First-principles data

Crystal, Space group, measured, Functional, Remark, Enthalpy of formation [eV per atom]
CaScAu, "P-62m, hexagonal", -, r2SCAN+SOC, -, -0.4
Zr2CrAg, "P4/mmm, tetragonal", -, GGA-PBEsol, -, 0.0
Be2Hg2ZnTe5, "I-4m2, tetragonal", -, MACE-MPA-0 (machine-learned potential), -, -0.3
Cr2Ru3Al, P4/mmm, -, SevenNet-0 (machine-learned potential), -, -0.2
NbSn, "R-3m, rhombohedral", -, r2SCAN+rVV10, doubtful: it includes the strain energy of another functional's geometry, 0.1
V5RhAl2, P-4m2, -, r²SCAN, -, -0.4
Cs2PdCdBr6, "I4/mmm, tetragonal", -, r²SCAN, -, -1.4
ZrTeHI, "R3m, rhombohedral", -, PET-OMat-S+D3(BJ) (machine-learned potential), -, -1.0
La2Fe2SiGe3, "P-1, triclinic", -, GGA-PBEsol, -, -0.6
V5AlC2, "P-6m2, hexagonal", -, r²SCAN, -, -0.5
PbO2 (lead(IV) oxide), "I41/amd, tetragonal", PbO2 (P42/mnm): formation enthalpy = -276.65 kJ/mol (298 K), RPA@r2SCAN, -, -0.9
Fe2Co3Ge, "C2/m, monoclinic", -, PET-OMat-S (machine-learned potential), -, -0.1